compound  case  theory  remark  result
clean surface of amorphous Al2O3  ligand transfer O* + COF2 → O-COF* + F*, which hands F to a top Al atom (originally bonded to 3 O), 1.11 nm² cell  rev-vdW-DF2//r²SCAN+rVV10  not checked against measurements; a higher saddle may lie on the way; one patch of a glass that a learned potential made; the saddle covers only a later part of the step  forward activation barrier starting from the adsorbed reactant 0.23 eV; ETS relative to the separated reactants -0.97 eV
β-Si3N4(0001) with 6.0 NH2 and 6.0 NH per nm²  etch step (*N)SnF3 + HCl(g) → *NH + SnClF3(g) (HCl breaking the last Sn-N back bond; once the site has reacted with 2 HF; Sn in place of the reacting Si atom; the site also has a dative bond to *NH; the site also has a dative bond to *NH2), 1.50 nm² cell  RPBE//r²SCAN+rVV10  r2SCAN+rVV10 missed its lab check on barriers; a higher saddle may lie on the way; a proton is already shared or passed in the adsorbed state; the saddle covers only a later part of the step  E(TS) − E(adsorbed reactants) 1.16 eV
amorphous SiO2 with 4.1 × 10¹⁴ OH groups/cm²  reaction O-H* + Si3H8 → O-SiH2(SiH3)* + SiH4 (first ligand exchange), 1.45 nm² cell  HSE06-D3(BJ)//r²SCAN+rVV10  r2SCAN+rVV10 missed its lab check on barriers; one patch of a glass that a learned potential made  E(TS) − E(adsorbed reactants) 1.94 eV; energy of the transition state with respect to the infinitely separated reactants 1.09 eV; reverse energy barrier from the product state before desorption 2.40 eV; overall ΔE‡ including the desorption step (greatest rise from any state to any that follows it) 1.94 eV
Si(111) surface with each topmost Si atom bonded to one H atom  etch step (*Si)GeBr3 + HBr(g) → *SiH + GeBr4(g) (HBr breaking the last Ge-Si back bond), 1.15 nm² cell  RPBE//r²SCAN+rVV10  r2SCAN+rVV10 missed its lab check on barriers  E(TS) − E(adsorbed reactants) 1.87 eV; ETS (relative to separated reactants) 1.93 eV; backward barrier from a reaction intermediate 2.31 eV; effective activation energy Ea,eff (largest rise from any state to any subsequent state, desorption included) 1.93 eV
hydroxylated monoclinic ZrO2(-111), with 4.5 bridging OH per nm²  reaction O-Zr(OtBu)3* + H2O → O-Zr(OH)(OtBu)2* + tBuOH (co-reactant's ligand exchange; following O-H* + Zr(OtBu)4 → O-Zr(OtBu)3* + tBuOH; the grafted Zr is bonded to two O of the surface), 1.33 nm² cell  HSE06-D3(BJ)//r²SCAN+rVV10  r2SCAN+rVV10 missed its lab check on barriers; a higher saddle may lie on the way; the barrier may be largely the molecule's release from another site  E(TS) − E(adsorbed reactants) 1.12 eV; energy of the transition state with respect to the infinitely separated reactants -0.04 eV; reverse energy barrier from the product state before desorption 0.49 eV; overall ΔE‡ including the desorption step (greatest rise from any state to any that follows it) 1.12 eV
adsorbate-free Si(001)-(2×1) strained biaxially by +3.0% in the surface plane  reaction Bi (second layer) + Si (top layer) → Bi (top layer) + Si (second layer) (direct exchange between the top two layers; the two bonded atoms swap places directly, with no adatom or vacancy to help), 2.51 nm² cell  r²SCAN+rVV10  not checked against measurements; a bare dimer is flat rather than buckled in some state; its electronic state is in doubt; on this stretched face a flat dimer may be lower  Ea from an intermediate 0.70 eV; ΔE‡_rev 1.83 eV
Si0.5Ge0.5(100)-2×1 with one Cl saturating the dangling bond of each dimer atom  etch step (*Si)GeCl3 + *Ge-Cl → *Si + *Ge + GeCl4(g) (GeCl4 leaving, with a neighbour's Cl; once the site has reacted with 2 Cl2), at the Ge that starts bonded to Cl at 2.18, Cl at 2.18, Cl at 2.19, Cl at 2.78 and Si at 2.53 Å, whose 2.53 Å bond breaks, 1.22 nm² cell  rev-vdW-DF2//r²SCAN+rVV10  r2SCAN+rVV10 missed its lab check on barriers; a higher saddle may lie on the way; includes the strain of a crowded layer; one random arrangement of the alloy; the saddle covers only a later part of the step  E_act (measured from the beginning of the reaction pathway) 0.10 eV; effective activation energy Ea,eff (largest rise from any state to any subsequent state, desorption included) 0.26 eV
otherwise hydrogen-covered germanium (110) surface  reaction C2H4(g) → C2H4* (addition to dangling bonds; one C atom bonds to each site) at two top atoms that face each other across a trough (bare Ge and bare Ge), 1.36 nm² cell  HSE06-D3(BJ)//r²SCAN+rVV10  r2SCAN+rVV10 missed its lab check on barriers  surface reaction barrier from the adsorbed reactant, E_act 0.26 eV; TS energy vs. separated reactants -0.37 eV; ΔE‡_rev 1.92 eV; maximum uphill energy along the reaction pathway, from any state to any later one 0.26 eV
a-Si2N2O slab carrying 1.7 NH2, 3.4 OH and 3.4 NH per nm² of surface  etch step (*O)2Si(OH)2 + H2O(g) + H2O(g) → (*O)Si(OH)3 + *OH + H2O(g) (H2O breaking the Si-O back bond, with a second H2O as the proton's relay; once the site has reacted with 1 H2O), at the Si that starts bonded to O at 1.61, O at 1.62, O at 1.64 and O at 1.65 Å, whose 1.65 Å bond breaks, 1.18 nm² cell  r²SCAN+rVV10  this method missed its lab check on barriers; a higher saddle may lie on the way; its edge-sharing tetrahedra may be unusually reactive; one patch of a glass that a learned potential made; one site of one small amorphous model; the reference surface relaxed to a lower form; the surface is metastable, as it has a lower form  E(TS) − E(adsorbed reactants) 1.38 eV; ETS (relative to separated reactants) -0.11 eV; backward activation energy Ea,b (adsorbed products as reference) 1.21 eV
GaF3(01-12) at its fivefold site  ligand transfer F* + SiCl(CH3)3 → Cl* + SiF(CH3)3, which hands Cl to a top Ga atom (originally bonded to 5 F), 2.01 nm² cell  r²SCAN+rVV10  this method missed its lab check on barriers; a lower path may exist  forward activation barrier starting from the adsorbed reactant 0.60 eV; ETS relative to the separated reactants -0.66 eV; transition-state energy relative to the adsorbed products 0.90 eV
hydroxylated monoclinic HfO2(-111) surface with terminal and bridging OH densities of 2.3 and 2.3 nm⁻², respectively  reaction O-H* + Hf(MeCp)2Me(OMe) → O-Hf(MeCp)2Me* + MeOH (first ligand exchange), 1.31 nm² cell  ωB97M-V//r²SCAN+rVV10  r2SCAN+rVV10 missed its lab check on barriers; a lower path may exist  activation barrier, largest rise from a minimum to a saddle 0.65 eV
α-AlF3(01-12) at its sixfold-coordinated site  ligand transfer F* + HBr → Br* + HF, which hands Br to a top Al atom (originally bonded to 6 F), 1.92 nm² cell  rev-vdW-DF2//r²SCAN+rVV10  r2SCAN+rVV10 missed its lab check on barriers; a higher saddle may lie on the way; a lower path may exist  forward activation barrier starting from the adsorbed reactant 1.18 eV; ETS relative to the separated reactants 0.34 eV; transition-state energy relative to the adsorbed products 1.32 eV; Ea,overall (largest rise from any state to a later one, incl. desorption) 1.36 eV
clean InAs (110) facet  reaction H2O(g) → OH* + H* (dissociative adsorption; OH goes to the In atom and H to the As atom) at two bonded surface atoms (bare In and bare As), 1.57 nm² cell  HSE06-D3(BJ)//r²SCAN+rVV10  r2SCAN+rVV10 missed its lab check on barriers  surface reaction barrier from the adsorbed reactant, E_act 1.70 eV; TS energy vs. separated reactants 0.88 eV; ΔE‡_rev 0.58 eV
bare Si0.75Ge0.25(001)-2×1 surface, epitaxially strained to silicon (−1.0%)  reaction Ga (adatom) + Si (top layer) → Ga (top layer) + Si (adatom) (an adatom's exchange into the top layer), 2.36 nm² cell  HSE06-D3(BJ)//r²SCAN+rVV10  not checked against measurements; a bare dimer is flat rather than buckled in some state; one random arrangement of the alloy  activation energy 1.41 eV; ΔE‡_rev 0.82 eV
otherwise clean (110)-oriented InP surface  reaction H* + H* → H2(g) (recombinative desorption) at two top atoms that face each other across a trough (In-H and P-H), 1.47 nm² cell  rev-vdW-DF2//r²SCAN+rVV10  r2SCAN+rVV10 missed its lab check on barriers  activation energy 0.63 eV; energy barrier of the reverse surface reaction, from adsorbed products 0.84 eV
(11-20)-oriented AlN surface, otherwise free of adsorbates  reaction NH3(g) + C2H5* → NH2* + C2H6(g) (exchange with a surface group; the molecule's H atom bonds to the surface group's C atom, and the rest of the molecule stays on the surface) at a surface Al atom, a neighbouring N bears H, 1.07 nm² cell  HSE06-D3(BJ)//r²SCAN+rVV10  not checked against measurements  E(TS) − E(adsorbed reactants) 1.47 eV; energy of the transition state with respect to the infinitely separated reactants -0.31 eV